According to r²SCAN+rVV10, rubidium indium tantalum chloride (RbIn2TaCl8) (space group P2/m, monoclinic) has a mean Bader effective charge QB of Rb of 0.88 e, a mean Bader effective charge QB of In of 0.85 e, a mean Bader effective charge QB of Ta of 2.55 e and a mean Bader effective charge QB of Cl of -0.64 e.

At the DFT-r2SCAN level, the La-Ag-Ga compound La2Ag3Ga (space group Imm2, orthorhombic) shows an Im ε_inter at ħω = 3 eV of 6.7 and an Im ε_inter at ħω = 5 eV of 6.1.

At the DFT-r2SCAN level, the Zr-Nb-Fe compound Zr3NbFe4 (space group P4/mmm, tetragonal) shows a mean Bader effective charge QB of Zr of 1.23 e, a mean Bader effective charge QB of Nb of 0.75 e and a mean Bader effective charge QB of Fe of -1.11 e.

At the r²SCAN+rVV10 level, C6H20CuN4O6 (space group P-1, triclinic) shows an enthalpy of formation of -0.55 eV/atom.

According to r²SCAN+rVV10, sodium mercury iodide (Na4HgI4) (space group I4/m, tetragonal) has an average electron effective mass of 1.30 m_0.

According to r²SCAN shifted to the HSE06 gap, MgSn(SO4)3 (space group R3c, rhombohedral) has a n(0) of 1.57, an optical permittivity ε_opt of 2.46, a n at 589 nm of 1.58, a double refraction at long wavelengths of 0.003, a birefringence Δn at 589 nm of 0.005 and a V-number of 63.

At the r²SCAN+rVV10 level, the In-Ga-Bi compound In5Ga2Bi5 (space group C2/m, monoclinic) shows a bulk resistivity times mean free path along the axis where the product is largest of 31.3 ×10⁻¹⁶ Ω m².

According to DFT-r2SCAN, tantalum iron germanide (Ta2Fe3Ge) (space group P6_3/mmc, hexagonal) has an enthalpy of formation of -0.24 eV/atom.

According to DFT-r2SCAN, the Cr-Cu-Al compound CrCuAl2 (space group P4/mmm, tetragonal) has an average volume per atom of 13.7 Å³/atom.

According to DFT-r2SCAN, Ni4Cu9Al11 (space group Cmmm) has an average volume per atom of 12.7 Å³/atom.

At the DFT-r2SCAN level, Mo2AlSi3 (space group P4mm) shows a shortest Mo–Si distance of 2.57 Å and a shortest Al–Si distance of 2.65 Å.

At the r²SCAN+rVV10 level, Ba2CdBiAs (space group Cmc21) shows a Vzz at the As nucleus of -14.6 ×10²¹ V/m², a ηQ(As) of 0.71, an As quadrupolar coupling constant CQ (absolute value) of 110 MHz and a max. NQR freq. (As) of 59.5 MHz.

According to DFT-r2SCAN, potassium lithium rhodium hydride (K2LiRhH6) (space group P-3m1, trigonal) has a Vzz at the K nucleus of 2.55 ×10²¹ V/m², a ηQ(K) of 0.00, a K quadrupolar coupling constant CQ (absolute value) of 3.72 MHz, a max. NQR freq. (K) of 1.86 MHz, a Vzz at the Li nucleus of -0.31 ×10²¹ V/m² and a ηQ(Li) of 0.00.

According to DFT-HSE06, lithium platinum indium oxide (Li3PtIn3O8) (space group R-3m, rhombohedral) has a calculated E_gap of 3.73 eV.

According to DFT-r2SCAN, the Rh-Ir-Pt compound Rh4Ir4Pt (space group I4/mmm, tetragonal) has a reflectance at 450 nm of 76 %, a reflectance at 550 nm of 79 %, a reflectance at 633 nm of 80 % and a reflectance at 650 nm of 80 %.

According to r²SCAN+rVV10, potassium sodium lithium iodide (KNaLiI3) (space group P2_1/m, monoclinic) has an average Bader volume per K atom of 22.9 Å^3, an average Bader volume per Na atom of 10.3 Å^3, an average Bader volume per Li atom of 4.0 Å^3 and an average Bader volume per I atom of 57.3 Å^3.

At the DFT-r2SCAN level, cesium protactinium fluoride (Cs2PaF7) (space group C2/c, monoclinic) shows an average Bader volume per Cs atom of 34.2 Å^3, an average Bader volume per Pa atom of 13.9 Å^3 and an average Bader volume per F atom of 14.6 Å^3.

At the DFT-r2SCAN level, Li2IrPdN (space group P4/mmm) shows a real permittivity ε′ at 633 nm of 1.4 and an optical dielectric constant (imaginary part, 633 nm) of 22.

At the r²SCAN+rVV10 level, Bi3Se2S2 (space group C2/m) shows an Im ε_inter at ħω = 3 eV of 19 and an Im ε_inter at ħω = 5 eV of 8.3.

According to DFT-r2SCAN, the Y-Sc-Pt-In compound YSc2Pt2In3 (space group Amm2, orthorhombic) (remark: metallic, and in good metals electrons carry most of the heat) has a B/G of 2.30, a longitudinal speed of sound of 4.14 km s⁻¹, a transverse sound velocity of 2.17 km s⁻¹, an average elastic wave velocity vm of 2.43 km s⁻¹, a Debye temperature θD of 261 K and a minimal lattice thermal conductivity (k_min) of 0.61 W/(m·K).

At the DFT-r2SCAN level, the Ti-Rh-Pt compound Ti2RhPt (space group P4/mmm, tetragonal) shows an Im ε_inter at ħω = 0.5 eV of 30, an Im ε_inter at ħω = 0.75 eV of 19, an Im ε_inter at ħω = 1 eV of 25, an Im ε_inter at ħω = 1.25 eV of 33, an Im ε_inter at ħω = 1.5 eV of 37 and an Im ε_inter at ħω = 2 eV of 22.

According to DFT-r2SCAN, TiVAt6 (space group P-31m, trigonal) has an antiferromagnetic-to-paramagnetic transition temperature of 49 K, a mean-field estimate of the ordering temperature of 135 K, a Weiss constant θ of -120 K, a magnon bandwidth of 25 meV, a fastest spin-wave speed of 24 km s⁻¹ and a spin-wave velocity along the slowest direction of 5.0 km s⁻¹.

At the DFT-r2SCAN level, the Mg-Pd-Sn compound Mg3PdSn (space group Pmma, orthorhombic) shows a reflection dip wavelength λ_dip of 740 nm and a R at the reflectance dip of 66 %.

At the DFT-r2SCAN level, HfNiC (space group P-62m) shows an electronic DOS at the Fermi energy of 0.12 per eV per atom.

At the DFT-HSE06 level, strontium plutonium bromide (Sr2PuBr6) (space group C2/m, monoclinic) shows a calculated minimum vertical gap between the valence and conduction bands of 1.46 eV.

At the DFT-r2SCAN level, rubidium plutonium fluoride (RbPuF6) (space group R-3, rhombohedral) shows a local magnetic moment on Pu of 2.65 μB.

According to DFT-r2SCAN, barium rhodium plutonium sulfide (BaRhPuS3) (space group Cmcm, orthorhombic) has a shortest Rh–S distance of 2.35 Å, a shortest Pu–S distance of 2.71 Å and a shortest Ba–S distance of 3.13 Å.

At the DFT-r2SCAN level, the Y-Zn-Al compound Y3Zn3Al8 (space group Immm, orthorhombic) shows a volume-normalized absorption cross section of a small nanosphere in water (400–700 nm) of 9.8 μm²/μm³ and a volume-normalized absorption cross section of a small nanosphere in water (700–1350 nm) of 3.9 μm²/μm³.

At the DFT-r2SCAN level, calcium hafnium nitride (Ca4HfN4) (space group P-1, triclinic) shows a 11 component of the elastic stiffness tensor in Voigt notation of 167 GPa, a 12 component of the elastic stiffness tensor in Voigt notation of 54.2 GPa, a 13 component of the elastic stiffness tensor in Voigt notation of 65.3 GPa, a 22 component of the elastic stiffness tensor in Voigt notation of 178 GPa, a 23 component of the elastic stiffness tensor in Voigt notation of 54.6 GPa and a 33 component of the elastic stiffness tensor in Voigt notation of 167 GPa.

At the DFT-r2SCAN level, the Mn-Fe-Ir compound Mn3FeIr4 (space group Pmmm, orthorhombic) shows a mean Bader effective charge QB of Mn of 0.87 e, a mean Bader effective charge QB of Fe of 0.71 e and a mean Bader effective charge QB of Ir of -0.83 e.

According to DFT-r2SCAN, the Ti-Fe-Al compound TiFeAl (space group Cmcm, orthorhombic) has a μ_0M_s of 0.36 T and a spin polarization of the density of states at the Fermi level of 12 %.

At the DFT-r2SCAN level, La6Sn2CO (space group Fm-3m, cubic) shows an electronic DOS at the Fermi energy of 0.56 per eV per atom.